First-principles data

[AM05] Ta4VS8 in Cm (remark: doubtful: it includes the strain energy of another functional's geometry): ΔE_mix vs. C2/m V5S8 and C2/m Ta5S8 = 7.630 meV per atom